First-principles data

Q: What does r²SCAN+rVV10 give for a film of Pn-3m Cu2O(110) on F-43m BN(110)?
A: The work of separation is 1.68 J/m², the shortest distance across is 1.52 Å and the interface dipole is -0.918 eV.

Q: What does r²SCAN+rVV10 give for Fm-3m CaF2(110) on P4/nmm BiOBr(001), fit 2?
A: The work of separation is 0.228 J/m², the shortest distance across is 3.18 Å and the interface dipole is -0.252 eV.